Calculated properties

GaMgTlI2Br4 [C2, no. 5], fixed TlMgInI2Br4 cell; DD-r²SCANH; calculated smallest direct gap 3.809 eV
In2ZnAg3 [P4/mmm, no. 123]; rMS-RPBEl; density of states within about 0.2 eV of the Fermi level 0.280 states/eV per atom
TaYB4 [P6/mmm, no. 191]; GGA-PBEsol (remark: without LO-TO splitting); highest zone-center phonon frequency 781 cm⁻¹
AuAgY2Ba2Se2Te4 [Amm2, no. 38]; GGA-PBEsol; bulk modulus 46 GPa